{"compound": "wurtzite zinc monoxide", "system": "P on the Zn site (P(Zn)), charge state +3", "method": "r2SCAN", "distance from P to O (the 4 nearest O) [Å]": 1.56, "stretching force constant between P and O (the 4 nearest O) [eV/Å²]": 25.1}
{"compound": "monoclinic hafnium(IV) oxide", "space_group": "P2₁/c, no. 14", "system": "P on the Hf site (P(Hf)), q = +1, P displaced from the lattice site after relaxation", "method": "HSE06", "distance from P to O (the nearest O among the neighbors of P and of its starting site) [Å]": 1.52, "stretching force constant between P and O (the nearest O among the neighbors of P and of its starting site) [eV/Å²]": 33.3, "distance from P to O (the 2nd to 3rd nearest O among the neighbors of P and of its starting site) [Å]": 1.55, "stretching force constant between P and O (the 2nd to 3rd nearest O among the neighbors of P and of its starting site) [eV/Å²]": 27.5, "distance from P to O (the 4th nearest O among the neighbors of P and of its starting site) [Å]": 1.59, "stretching force constant between P and O (the 4th nearest O among the neighbors of P and of its starting site) [eV/Å²]": 21.5}
{"compound": "cubic diindium trioxide", "system": "P on the O site (P(O)), +5 charge state, P relaxes to an interstitial-like position next to the vacated site", "method": "r2SCAN", "distance from P to O (the nearest O among the neighbors of P and of its starting site) [Å]": 1.57, "distance from P to O (the 2nd to 3rd nearest O among the neighbors of P and of its starting site) [Å]": 1.59, "distance from P to In (the nearest In among the neighbors of P and of its starting site) [Å]": 2.58, "distance from P to In (the 2nd nearest In among the neighbors of P and of its starting site) [Å]": 2.94, "distance from P to In (the 3rd nearest In among the neighbors of P and of its starting site) [Å]": 2.98, "distance from P to In (the 4th nearest In among the neighbors of P and of its starting site) [Å]": 3.91}
{"compound": "ZnInGaO4", "space_group": "R3m", "system": "P on Zn's site, ordered model, charge +3", "method": "HSE06", "remark": "its small supercell probably lowers the symmetry", "distance from P to O (the 3 nearest O) [Å]": 1.55, "stretching force constant between P and O (the 3 nearest O) [eV/Å²]": 28.4, "distance from P to O (the 4th nearest O) [Å]": 1.58, "stretching force constant between P and O (the 4th nearest O) [eV/Å²]": 21.6, "distance from P to O (the 5th nearest O) [Å]": 2.77, "stretching force constant between P and O (the 5th nearest O) [eV/Å²]": -1.8}
{"compound": "rock-salt magnesium monoxide", "system": "P on the Mg site (P(Mg)), charge state +1", "method": "PBEsol", "distance from P to O (the 3 nearest O) [Å]": 1.78, "stretching force constant between P and O (the 3 nearest O) [eV/Å²]": 4.9, "distance from P to O (the 4th to 6th nearest O) [Å]": 2.42, "stretching force constant between P and O (the 4th to 6th nearest O) [eV/Å²]": -0.6}
{"compound": "α-aluminum(III) oxide", "system": "P on the O site (P(O)), +5 charge state, P relaxes to an interstitial-like position next to the vacated site", "method": "r2SCAN", "distance from P to O (the 2 nearest O among the neighbors of P and of its starting site) [Å]": 1.54, "stretching force constant between P and O (the 2 nearest O among the neighbors of P and of its starting site) [eV/Å²]": 35.3, "distance from P to Al (the 2 nearest Al among the neighbors of P and of its starting site) [Å]": 2.89, "stretching force constant between P and Al (the 2 nearest Al among the neighbors of P and of its starting site) [eV/Å²]": 3.5, "distance from P to Al (the 3rd to 4th nearest Al among the neighbors of P and of its starting site) [Å]": 2.91, "stretching force constant between P and Al (the 3rd to 4th nearest Al among the neighbors of P and of its starting site) [eV/Å²]": 1.9}
{"compound": "monoclinic gallium sesquioxide", "system": "P on the Ga site (P(Ga)), charge state q = +2, on a Ga lattice site with tetrahedral coordination", "method": "HSE06", "distance from P to O (the 2 nearest O) [Å]": 1.54, "stretching force constant between P and O (the 2 nearest O) [eV/Å²]": 29.0, "distance from P to O (the 3rd to 4th nearest O) [Å]": 1.56, "stretching force constant between P and O (the 3rd to 4th nearest O) [eV/Å²]": 26.0}